1. IrCu2Al in F-43m, no. 216: RPA@r2SCAN ΔH_f -0.31 eV per atom
2. zirconium tritelluride in P21/m, no. 11: rVV10 ΔH_f -0.66 eV per atom